Computed values

HSE06+SOC run on dibasic sodium phosphate [P2₁/c], electron transport finished: Seebeck coefficient at 900 K and a carrier concentration of 1e+18 cm⁻³ = -548 μV/K, Seebeck coefficient at 900 K and a carrier concentration of 1e+19 cm⁻³ = -351 μV/K, Seebeck coefficient at 900 K and a carrier concentration of 1e+20 cm⁻³ = -167 μV/K
r2SCAN+rVV10 and r2SCAN run on magnesium indium telluride [P4̄2m] finished: Fröhlich coupling constant α for electrons = 0.365, electron polaron binding energy = 7.8 meV, electron-polaron mass m_pol = 0.17 m₀, hole–LO-phonon Fröhlich coupling α_h = 0.799, h⁺ polaron binding energy = 17 meV, hole-polaron mass m_pol = 0.83 m₀
HSE06+SOC run on palladous sulfate [C2/c], positive charge carriers (holes) (remark: The holes are so heavy that they may hop rather than move in bands, which the calculation assumes) finished: maximum PF/τ at 300 K = 16 ×10¹⁰ W/(m K² s), maximum PF/τ at 600 K = 19 ×10¹⁰ W/(m K² s), maximum PF/τ at 900 K = 18 ×10¹⁰ W/(m K² s)
r2SCAN+rVV10 run on Cd(H₂PO₄)₂·2H₂O [P2₁/c] finished: square root of the per-axis mean-square displacement (MSD) of Cd at 298 K = 0.109 Å, square root of the per-axis mean-square displacement (MSD) of H at 298 K = 0.169 Å, square root of the per-axis mean-square displacement (MSD) of P at 298 K = 0.109 Å, square root of the per-axis mean-square displacement (MSD) of O at 298 K = 0.139 Å
r2SCAN+U run on barium nickel ruthenium oxide Ba₃NiRu₂O₉ [P6₃/mmc] finished: relative change in cell parameter a (%) for a relative volume change of 1% = 0.34, percent c-axis strain at 1% volumetric strain = 0.32
r2SCAN meta-GGA run on Ca1 Cu2 Se4 Si1 [I4̄2m] finished: largest linear electro-optic coefficient = 2.77 pm/V, maximum n³r = 50.6 pm/V, maximum electro-optic figure of merit n³r/ε (ε along the field) = 5.12 pm/V
r2SCAN+U run on zinc cobalt fluoride ZnCoF₄ [P2₁/c], at 300 kelvin finished: median phonon mean free path for heat conduction = 17 nm, thermal-conductivity-weighted median phonon group velocity = 2.8 km/s, τ_median of heat-conducting phonons = 4.8 ps
r2SCAN+U run on manganese(IV) selenite [P2₁/c], at 600 kelvin finished: cutoff frequency for 50% of the phonon heat transport = 54 cm⁻¹, cutoff frequency for 90% of the phonon heat transport = 146 cm⁻¹